First-principles data

a freestanding ZrO₂ membrane with (001) faces and 6 cation layers, derived from the polar oIII polymorph (Pca2_1) (polar axis c, bare, faces named by its polarization as cut) was studied in r2SCAN on r2SCAN+rVV10 geometries (remark: not checked against measurements; the film left that phase as it relaxed, and what it became depends on the search), where its surface excess energy per unit area relative to the parent crystal, averaged over both sides equals 1.426 J m-2 and its energy above the bulk monoclinic (P21/c) polymorph equals 446.0 meV per cation.

Within r2SCAN on r2SCAN+rVV10 geometries, a freestanding Hf₀.₅Zr₀.₅O₂ membrane with (001) faces and 6 cation layers, derived from the polar oIII polymorph (Pca2_1) (polar axis c, Hf and Zr in alternate planes, with 1 HCl taken up on each face per 26 Å² cell, faces named by its polarization as cut) (remark: not checked against measurements; the film left that phase as it relaxed, and what it became depends on the search) is found to have a surface excess energy per unit area relative to the parent crystal and gaseous HCl at 0 K, averaged over both sides of 0.316 J m-2 and a formation energy relative to monoclinic P21/c bulk and gas-phase HCl at 0 K of 142.4 meV per cation.

a (0001)-cut slab of B4 (wurtzite, P63mc) GaN with 6 cationic layers and vacuum on both sides (2×2 cell, with 4 × (NH2⁻ added on the positive face and H⁺ added on the negative face) per 35 Å² cell) was studied in r2SCAN+rVV10 (remark: not checked against measurements; unsure, as the film's gap is nearly or fully closed in r2SCAN+rVV10; includes the effect of the field from its faces' net charge), where its surface excess energy per unit area relative to the parent crystal and gaseous NH₃ at 0 K, averaged over both sides equals 0.678 J m-2, its formation energy from bulk wurtzite (P63mc) and free NH₃ molecules at 0 K equals 123.9 meV per cation and its total-energy change per pair of compensating surface charges, relative to the bare film, with NH₃ consumed (negative if favored) equals -3.101 eV.

a free-standing (0001) film of 4 cation layers cut from hexagonal (P-3m1) La2O3 (indexed on a 3.9 × 3.9 × 6.1 Å cell, 2×2 cell, with 5 HF taken up on each face per 53 Å² cell) was studied in r2SCAN+rVV10 (remark: not checked against measurements; the film left that phase as it relaxed, and what it became depends on the search; the phase may yet survive in DFT), where its surface excess energy per unit area relative to the parent crystal and gaseous HF at 0 K, averaged over both sides equals -2.201 J m-2, its ΔE with bulk hexagonal (P-3m1) and free HF at 0 K as references equals -917.5 meV per cation and its ΔE per adsorbed HF with respect to the clean film (negative when adsorption is favored) equals -2.117 eV.